{"compound": "α-cristobalite SiO2(101) with 4.9 Q³ silanols/nm²", "system": "Si atom (in C2H7Si; bonded to H and 2 C, and to O of the surface) of the adsorbed product of the step O-SiMe2(NMe2)* → O-SiHMe2* + MeN=CH2 (earlier: SiMe2(NMe2)2 binds at O-H and loses NMe2 as HNMe2), 0.61 nm⁻² coverage", "method": "HSE06 ΔSCF on r²SCAN+rVV10 geometries", "remark": "not checked against measurements; the product may have lower forms", "Si 2p3/2 binding energy shift with respect to Si bound to 2 N and 2 C in gas-phase bis(dimethylamino)dimethylsilane [eV]": 0.85}
{"compound": "hydroxylated (-111) surface of monoclinic HfO2 with 2.3 terminal and 2.3 bridging OH groups per nm²", "system": "Si atom (in SiH3; bonded to 3 H, and to 2 O of the surface) of reacted SiH3Cl (split into SiH3 (on Hf and O) and Cl (on Hf)), 0.76 nm⁻² coverage", "method": "HSE06 ΔSCF on r²SCAN+rVV10 geometries", "remark": "not checked against measurements; other products may be lower", "shift in Si 2p3/2 binding energy from that of Si bonded to 3 H and Cl in SiH3Cl vapor [eV]": -1.35}
{"compound": "bare, unpassivated (0001) surface of the α polymorph of Al2O3", "system": "Si atom (bonded to N and 3 C) of intact adsorbed SiMe3(NMe2), 0.73 nm⁻² coverage", "method": "PBEsol ΔSCF on r²SCAN+rVV10 geometries", "remark": "not checked against measurements", "Si 2p3/2 CLS (reference: Si bonded to N and 3 C in SiMe3(NMe2) vapor) [eV]": 0.32}